According to MS1, Ti(11$\bar{2}$0) surface (R$\bar{3}$m, rhombohedral) (5.8 Å thick film) has a density of states within about 0.2 eV of the Fermi level of 1.049 states/eV per atom.
According to r2SCAN+rVV10, Ge$_\text{Zn}$ in chalcopyrite ZnSiAs$_2$ (1/10 substitution) has a substitution energy of 2.48 eV.
According to LDA, Mn3Co2IrSi6 (C2/m) has a calculated band gap of 0.00 eV.
According to rev-vdW-DF2, the (001) surface plane of InGaAl2O6 (C2/c) (10.4-Å-thick slab) has an electron affinity of 5.45 eV.
According to PBEsol, neutral v$_\text{Eu}$ in Eu$_2$PI (R$\bar{3}$m, rhombohedral) (28 atoms per supercell, pure elements as reference) has a formation energy of 2.95 eV.
According to r2SCAN, SrMn$_2$Ge$_2$ (Fmmm, orthorhombic) has a volume of 20.9 Å³/atom.
At the r2SCAN level, neutral v$_\text{Ru}$ (14-fold site) in Hf$_5$Ru$_6$Sn (Immm, orthorhombic) (24-atom supercell) shows a mean outward shift of the defect site's first shell of neighbours of -0.021 Å and a largest shift of a host atom of 0.089 Å.
According to r2SCAN, La$_4$Zn$_4$Al$_3$In (Pm, monoclinic) has a volume of 23.7 Å³/atom.
At the PBEsol level, MnFe$_6$Al$_5$ (Cmmm, orthorhombic) shows a density of states within about 0.4 eV of the Fermi level of 1.201 states/eV per atom, a spin polarisation near the Fermi level of -18.69 %, a shear modulus (Hill average) of 119.1 GPa, a Young's modulus (Hill average) of 297.0 GPa, a largest spin moment on one atom of 1.843 μB and a Poisson's ratio (Hill average) of 0.247.
At the r2SCAN level, KCuH$_2$ (I$\bar{4}$2d, tetragonal) (remark: doubtful) shows an electron effective mass of 0.41 m_e.
At the r2SCAN level, the (001) surface of PdHg (P213) (13.0 Å film) shows a surface energy of 0.73 J/m2.
At the r2SCAN level, Au$_3$InBi$_2$ (Cmcm, orthorhombic) shows a density of states within about 0.4 eV of the Fermi level of 0.355 states/eV per atom.